Computed values

InPb2Bi2 (space group I4/mmm); DFT-r2SCAN; formation energy from the elements: 0.08 eV/atom
wolframite-type GaTaO4; DFT-r2SCAN; formation energy from the elements: -2.69 eV/atom
CaZn3O4 (space group Pmn21); DFT-r2SCAN; formation energy from the elements: -1.99 eV/atom
CsGaP2 (space group P212121); DFT-r2SCAN; formation energy from the elements: -0.57 eV/atom
LiLuZnP2 (space group P3m1); DFT-HSE06; formation energy from the elements: -1.05 eV/atom
LiZn4InN4 (space group C2); DFT-HSE06; formation energy from the elements: 0.07 eV/atom
ordered TcGa0.5Al0.5Ge0.5Si0.5 (space group P4mm); HSEsol; formation energy from the elements: -0.63 eV/atom
TbOs4B4 (space group P42/n); r²SCAN+rVV10; formation energy from the elements: -0.42 eV/atom